Simulation summary

## BaErAgSe3 (Cmcm, orthorhombic)
r2SCAN+rVV10 results
rms displacement along one axis at 0 K (Ag): 0.046 Å
rms displacement along one axis at 0 K (Ba): 0.042 Å
rms displacement along one axis at 0 K (Er): 0.036 Å
rms displacement along one axis at 0 K (Se): 0.043 Å

## Sn3GeO8 (Immm)
r2SCAN results
rms displacement along one axis at 0 K (Sn): 0.029 Å
rms displacement along one axis at 0 K (Ge): 0.033 Å
rms displacement along one axis at 0 K (O): 0.052 Å

## Cu2HgSiS4 (I-42m, tetragonal)
r2SCAN results
rms displacement along one axis at 0 K (Cu): 0.054 Å
rms displacement along one axis at 0 K (Hg): 0.043 Å
rms displacement along one axis at 0 K (Si): 0.047 Å
rms displacement along one axis at 0 K (S): 0.050 Å

## Ba2ZnS2F2 (P-4m2, tetragonal)
r2SCAN results
rms displacement along one axis at 0 K (Ba): 0.038 Å
rms displacement along one axis at 0 K (Zn): 0.048 Å
rms displacement along one axis at 0 K (S): 0.054 Å
rms displacement along one axis at 0 K (F): 0.064 Å